[ωB97X-D3(BJ)] gas-phase oxidative-addition pathway from IrH(PF3)3 + HI to IrH2I(PF3)3: I-H distance (broken bond, in the product) = 3.20 Å, I-H Mayer bond order (broken bond, in the product) = 0.00, Ir-I distance (new bond in the product) = 2.71 Å, Ir-I Mayer bond order (new bond in the product) = 0.61, Ir-H distance (new bond in the product) = 1.62 Å, Ir-H Mayer bond order (new bond in the product) = 0.74